Calculated properties

At the hybrid DFT (HSE06) level, Ag4Al (101) [No. 87] (10.2 Å film) shows a work function of 4.11 eV. According to r2SCAN+rVV10, Zr3Pd2In (110) [No. 123] (4.4 Å film) has a work function of 3.84 eV. According to DFT (PBEsol), the (11-20) surface of Zr2GaC [R3m] (9.9 Å film) has a work function of 2.83 eV. At the DFT (PBEsol) level, a film, in (100) orientation, of SrPdAuAs2 (about 9 Å thick (on the ordered crystal's own axes), with Cd for the outermost Au) shows a work function of 3.87 eV. According to DFT (r2SCAN), VMo2B2 (101) [No. 127] (5.5 Å film) has a work function of 3.97 eV. According to HSE12s, AuCu3Al2 (001) [No. 141] (5.7 Å film) (remark: doubtful) has a work function of 4.46 eV. According to DFT (r2SCAN), ScRh3 (311) [No. 221] (3.5 Å film) has a work function of 4.00 eV. According to DFT (LDA), the (100) surface of Nb2IrSi2 [P4/mbm] (12.2 Å film) has a work function of 4.50 eV. At the HISS level, Zr2Sn (101) [No. 140] (10.9 Å film) shows a work function of 3.59 eV. At the DFT (PBEsol) level, MgPd2Ag6 (001) [No. 12] (18.0 Å film) shows a work function of 4.51 eV. According to DFT (r2SCAN), the (110) surface of SnSeTe [C2/m] (15.1 Å film) has a work function of 4.79 eV. According to DFT (PBEsol), VCrFeSi (110) [No. 216] (6.0 Å film) has a work function of 4.82 eV. At the DFT (r2SCAN) level, Sc5PtAu4 (110) [No. 123] (7.1 Å film) shows a work function of 3.60 eV. At the BEEF-vdW level, the (11-20) surface of Mg4Au3Cu [R-3m] (11.4 Å film) shows a work function of 4.18 eV. According to hybrid DFT (HSE06), MgSnP (100) [No. 129] (17.5 Å film) (remark: doubtful) has a work function of 3.88 eV. According to hybrid DFT (HSE06), a (0001) film of Ni2AgIn2 (about 10 Å thick (on the ordered crystal's own axes), with Bi for the outermost In) has a work function of 4.13 eV. According to r2SCAN+rVV10, Ca3Zn (010) [No. 62] (14.9 Å film) has a work function of 2.71 eV. At the hybrid DFT (HSE06) level, Hf2VC3 (110) [No. 139] (9.0 Å film) shows a work function of 3.68 eV. At the DFT (r2SCAN) level, a two-dimensional structure of NbSn3S8 [No. 10] (1 layer) shows a work function of 5.77 eV. According to r2SCAN+D3(BJ)-ATM+SOC, Zr3Nb2N5 (100) [No. 12] (13.8 Å film) has a work function of 4.54 eV. According to DFT (r2SCAN), Ca2AgGaN (001) [No. 11] (7.4 Å film) has a work function of 2.43 eV. At the r2SCAN+SOC level, Ta2Rh2In (001) [No. 139] (8.4 Å film) shows a work function of 4.61 eV. According to SOGGA, Sb_{S} (next to 2 Sn and 1 Zr) in a sheet of ZrSnS2Te2 (1 in 12) (remark: doubtful) has a work function of 5.25 eV. At the DFT (r2SCAN) level, Au4CuGa (100) [No. 65] (8.3 Å film) (remark: doubtful) shows a work function of 4.82 eV. At the r2SCAN+rVV10 level, a two-dimensional structure of Ta2NiS4 [No. 164] (1 layer) (remark: doubtful) shows a work function of 5.81 eV. According to r2SCAN+rVV10, LaCoC (010) [No. 14] (9.3 Å film) has a work function of 2.62 eV. According to hybrid DFT (HSE06), the (010) surface of RhNi3Si2 [Pmc21] (13.8 Å film) (remark: doubtful) has a work function of 4.61 eV. At the hybrid DFT (HSE06) level, a film, in (010) orientation, of Bi2InSbTe6 (about 10 Å thick (on the ordered crystal's own axes)) shows a work function of 4.29 eV. At the hybrid DFT (HSE06) level, Ti6CoCu5 (010) [No. 35] (6.5 Å film) shows a work function of 4.31 eV. At the hybrid DFT (HSE06) level, the (10-10) surface of MgCu3Zn2 [P63/mmc] (10.8 Å film) shows a work function of 4.11 eV. At the DFT (r2SCAN) level, the (110) surface of Ag7Cu [P4/mmm] (4.0 Å film) shows a work function of 4.42 eV. According to HISS, Zr2Ti2VN5 (110) [No. 107] (8.7 Å film) has a work function of 2.27 eV.